| Formula | System | Functional | Remark | Result |
|---|---|---|---|---|
| the transition state of the gas-phase ligand exchange TiBr4 + Zn(C2H5)2 → Ti(C2H5)Br3 + Zn(C2H5)Br | singlet path | ωB97X-D3(BJ) | - | imaginary frequency magnitude 59 cm-1; length of the additional Ti-Zn bond between the two reactants 2.78 angstrom; Mayer bond order for the additional inter-reactant Ti-Zn bond 0.14; length of the additional Br-Zn bond between the two reactants 2.59 angstrom; Mayer bond order for the additional inter-reactant Br-Zn bond 0.36; Hirshfeld charge of the first reactant fragment -0.16 e |
| the reaction Al(N(CH3)2)2* + Ti(CH3)Cl3* → Al(N(CH3)2)2Cl* + Ti(CH3)Cl2* on Al-terminated γ-TiAl(110) | - | harmonic transition-state theory on r²SCAN+rVV10//rev-vdW-DF2 | the same calculation in rev-vdW-DF2 missed its lab check on barriers; close to its periodic image, so may depend on the cell's size; a lower minimum lies just before the saddle; the slab's lower magnetic state isn't used | log₁₀(k_1/s⁻¹), forward step, per site with θ = 1 for each adsorbed reactant, T = 200 °C 6.6; log₁₀(k_1/s⁻¹), forward step, per site with θ = 1 for each adsorbed reactant, T = 300 °C 7.8; log₁₀(k_1/s⁻¹), forward step, per site with θ = 1 for each adsorbed reactant, T = 400 °C 8.6 |